PBEsol run on Rh (space group Fm-3m), random distribution of P on the Rh sublattice, 5.8 per 100 lattice sites finished: typical P–P NN distance = 3.69 angstrom, typical separation of P from its nearest Rh neighbour = 2.44 angstrom, typical Rh–Rh NN distance = 2.63 angstrom